Simulation summary

r²SCAN gives V4W3Al in #229 (substrate: MgO(001)) a lattice mismatch strain with the MgO(001) substrate at the best simple match of 2.9 %, a misfit strain for the best symmetry-preserving match to MgO(001) of 2.9 %, an ε_misfit for the best simple lattice match to MgO(001) without symmetry breaking of 2.9 % and a minimal coincident interface area (MCIA) with MgO(001) at 2% tolerance of 141 Å².